With r2SCAN-D4//PBE0-D3(BJ), we obtain for the gas-phase reaction Si2H6 + NH3 → SiH2(SiH3)(NH2) + H2 a reaction enthalpy at 298 K of -27.3 kJ/mol. With r2SCAN-D4//ωB97X-D3(BJ), we obtain for the gas-phase abstraction Rh(cod)Cp + OH → Rh(cyclo[CH2CH2CHCHCH2CHCHCH])Cp + H2O (cod: 1,5-cyclooctadiene) (remark: the same calculation in ωB97M-V missed its lab check on transition metals' reaction enthalpies) an enthalpy of reaction at 298 K of -126.5 kJ/mol. With optB88-vdW//PBE0-D3(BJ), we obtain for the gas-phase reaction Al(N(CH3)2)2(iPr-amd) → Al(CH3CH(CH2)NC(CH3)NCH(CH3)CH3)(N(CH3)2) + HN(CH3)2 (iPr-amd: N,N'-diisopropylacetamidinate) (remark: not checked against measurements) a reaction enthalpy at 298 K of 211.7 kJ/mol. With PBE0-D3(BJ), we obtain for the gas-phase reaction ZrCl3(OEt) → ZrCl3(OH) + C2H4 (remark: not checked against measurements) a reaction enthalpy at 298 K of 87.0 kJ/mol and a reaction entropy at a temperature of 298 K and a pressure of 1 bar of 154 J/(mol K). With rev-vdW-DF2//PBE0-D3(BJ), we obtain for the gas-phase reaction SiH2I2 → SiHI2 + H (remark: not checked against measurements) a reaction enthalpy at 298 K of 346.4 kJ/mol. Calculations on the gas-phase addition pathway from WO₂Cl₂ + N₂H₄ to WO(NH₂NH)(OH)Cl₂ with CCSD(T)//ωB97X-D3(BJ) (remark: not checked against measurements) yield an enthalpy of reaction at 298 K of -55.4 kJ/mol. Calculations on the metathesis reaction TiBr₄ + Al(C₂H₅)₃ → Ti(C₂H₅)Br₃ + Al(C₂H₅)₂Br in the gas phase with PW6B95-D3(BJ)//ωB97X-D3(BJ) (remark: not checked against measurements) yield an enthalpy of reaction at 298 K of -29.1 kJ/mol. With RPBE//PBE0-D3(BJ), we obtain for the gas-phase reaction Ni(Me-amd)2 → Ni(CH3NC(CH3)NCH2) + HMe-amd (HMe-amd: N,N'-dimethylacetamidine, Me-amd: N,N'-dimethylacetamidinate) (remark: not checked against measurements; a ground state's spin is unsure) a reaction enthalpy at 298 K of 201.3 kJ/mol. With CCSD(T)//ωB97X-D3(BJ), we obtain for the gas-phase abstraction TiCpCl3 + CH3 → TiCpCl2 + CH3Cl (remark: the same calculation in ωB97M-V missed its lab check on transition metals' reaction enthalpies) an enthalpy of reaction at 298 K of 7.2 kJ/mol. With CCSD(T)//ωB97X-D3(BJ), we obtain for SiH(CH₃)₃ + SiH₄ → CH₃Si(CH₃)₂SiH₃ + H₂ (silylation, gas phase) (remark: not checked against measurements) an enthalpy of reaction at 298 K of 17.7 kJ/mol. Calculations on the metathesis reaction Al(CH₃)₂Cl + BH₃ → AlH(CH₃)₂ + BH₂Cl in the gas phase with CCSD(T)//ωB97X-D3(BJ) (remark: not checked against measurements) yield an enthalpy of reaction at 298 K of 75.2 kJ/mol. Calculations on the gas-phase reaction Al(CH3CH(CH3)O)I2 → Al(CH3CHO)I2 + CH3 with ωB97M(2)//PBE0-D3(BJ) (remark: not checked against measurements) yield a reaction enthalpy at 298 K of 374.3 kJ/mol. Calculations on the ZrCl₃ + HCl abstraction channel of the gas-phase H + ZrCl₄ reaction with ωB97M-V//ωB97X-D3(BJ) (remark: this method missed its lab check on transition metals' reaction enthalpies) yield an enthalpy of reaction at 298 K of 39.5 kJ/mol, a Gibbs free energy change for the reaction at 100 °C and 1 bar of 20.5 kJ/mol, a Gibbs free energy change for the reaction at 200 °C and 1 bar of 15.7 kJ/mol, a Gibbs free energy change for the reaction at 300 °C and 1 bar of 11.3 kJ/mol and a Gibbs free energy change for the reaction at 400 °C and 1 bar of 7.1 kJ/mol. With optB88-vdW//PBE0-D3(BJ), we obtain for the gas-phase reaction Mo(PhMe)2 → Mo(cyclo[C(CH2)CHCHCHCHCH])(PhMe) + H (remark: not checked against measurements) a reaction enthalpy at 298 K of 352.0 kJ/mol. Calculations on the gas-phase reaction HfCpCl3 + SiH(OSiH3)3 → HfHCpCl2 + SiCl(OSiH3)3 (second reactant: a molecular model of a hydride; surface modeled: silica) with ωB97M-V//ωB97X-D3(BJ) (remark: not checked against measurements) yield an enthalpy of reaction at 298 K of 82.9 kJ/mol, a Gibbs free energy change for the reaction at 100 °C and 1 bar of 77.4 kJ/mol, a Gibbs free energy change for the reaction at 200 °C and 1 bar of 76.5 kJ/mol, a Gibbs free energy change for the reaction at 300 °C and 1 bar of 75.6 kJ/mol and a Gibbs free energy change for the reaction at 400 °C and 1 bar of 74.8 kJ/mol. Calculations on the gas-phase oxygen transfer Rh(acac) + N2O → RhO(acac) + N2 (acac: acetylacetonate) with PBE0-D3(BJ)//ωB97X-D3(BJ) (remark: the same calculation in ωB97M-V missed its lab check on transition metals' reaction enthalpies; a ground state's spin is unsure) yield an enthalpy of reaction at 298 K of -196.2 kJ/mol.